Computed values

Calculations on the removal of one surface atom as GeCl4(g) on HCl/Ge(100) at a coverage of 6.3 HCl per nm², starting from the clean p(2×2) buckled-dimer surface (1.28 nm² cell) with r2SCAN+rVV10 (remark: not checked against measurements; a rebuilt layer, which a real surface needn't reach; an upper bound) yield a removal energy (at the easiest site found, with any ligands taken from the surface) of 3.63 eV.
Calculations on the removal of one surface atom as H2O(g) on HF-modified α-Al2O3(1-102) (8.2 molecules/nm² adsorbed on the bare surface) (1.22 nm² cell) with HSE06//r2SCAN+rVV10 (remark: not checked against measurements; an upper bound) yield a removal energy (at the easiest site found, with any ligands taken from the surface) of 2.49 eV.
Calculations on the removal of one surface atom as TiCl4(g) on tetragonal SrTiO3(001) surface with TiO2 termination, bare to begin with, plus 14.9 adsorbed HCl per nm² (1.21 nm² cell) with RPBE//r2SCAN+rVV10 (remark: not checked against measurements; a rebuilt layer, which a real surface needn't reach; an upper bound) yield a removal energy (at the easiest site found, with any ligands taken from the surface) of -0.37 eV.
Calculations on the removal of one surface atom as SiF(g) on Si(111) slab with F surface coverage of 3.9 atoms per square nanometre, built from the bare (2×2) surface with adatoms and rest atoms (1.53 nm² cell) with rev-vdW-DF2//r2SCAN+rVV10 (remark: not checked against measurements; an upper bound) yield a removal energy (at the easiest site found, with any ligands taken from the surface) of 4.34 eV.
With rev-vdW-DF2//r2SCAN+rVV10, we obtain for the removal of one surface atom as RhCl3(g) on initially bare Rh(111), after adsorbing 8.0 Cl per nm² (0.75 nm² cell) (remark: not checked against measurements; an upper bound; r2SCAN+rVV10's magnetism here may be an artefact) a removal energy (at the easiest site found, with any ligands taken from the surface) of 5.43 eV.
Calculations on the removal of one surface atom as Nb(g) on initially bare Nb(110), after adsorbing 13.0 F per nm² (0.92 nm² cell) with rev-vdW-DF2//r2SCAN+rVV10 (remark: not checked against measurements; an upper bound) yield a removal energy (at the easiest site found, with any ligands taken from the surface) of 9.24 eV.
With r2SCAN+rVV10, we obtain for the removal of one surface atom as H2O(g) on originally adsorbate-free (001) facet of anatase TiO2 after an uptake of 7.0 HCl per nm² (1.28 nm² cell) (remark: not checked against measurements; a rebuilt layer, which a real surface needn't reach; an upper bound; the starting surface has a lower form) a removal energy (at the easiest site found, with any ligands taken from the surface) of 1.12 eV.
Calculations on the removal of one surface atom as GaBr3(g) on initially clean GaN(10-10) with 1.0 nm⁻² of N replaced, each by 3 Br (0.99 nm² cell) with HSE06//r2SCAN+rVV10 (remark: not checked against measurements; an upper bound) yield a removal energy (at the easiest site found, with any ligands taken from the surface) of 4.54 eV.
With r2SCAN+rVV10, we obtain for the removal of one surface atom as SnF4(g) on previously adsorbate-free (110) face of rutile-structure SnO2 loaded with 3.1 HF per square nanometer (1.29 nm² cell) (remark: not checked against measurements; an upper bound; sensitive to the slab's thickness) a removal energy (at the easiest site found, with any ligands taken from the surface) of 8.94 eV.
Calculations on the removal of one surface atom as SiCl4(g) on β-Si3N4(10-10) with 4.5 NH2 and 4.5 NH per nm², after adsorbing 6.0 HCl per nm² (1.32 nm² cell) with r2SCAN+rVV10 (remark: not checked against measurements; an upper bound) yield a removal energy (at the easiest site found, with any ligands taken from the surface) of 3.21 eV.
With r2SCAN+rVV10, we obtain for the removal of one surface atom as Ir(g) on iridium (100) surface, bare before adsorption, with 3.4 × 10¹⁴ N atoms/cm² adsorbed (1.18 nm² cell) (remark: not checked against measurements; a rebuilt layer, which a real surface needn't reach; an upper bound) a removal energy (at the easiest site found, with any ligands taken from the surface) of 8.01 eV.
With rev-vdW-DF2//r2SCAN+rVV10, we obtain for the removal of one surface atom as SiF4(g) on α-quartz SiO2(10-10) with 7.6 vicinal silanols per nm², after replacing 5.3 OH per nm² by F (1.31 nm² cell) (remark: not checked against measurements; an upper bound) a removal energy (at the easiest site found, with any ligands taken from the surface) of 4.68 eV.